First-principles data

orthorhombic perovskite SRO, -2.4% biaxial strain in the (100) plane by TPSS => electronic DOS in a window of about ±0.4 eV centered on the Fermi energy 0.810 states/eV per atom